First-principles data

Compound, Space group, Functional, Remark, Energy of mixing from Si and Sn in the R-3 structure [meV/atom]
Sn₃Si, No. 1, MACE-MPA-0 (machine-learned potential), doubtful, 99.14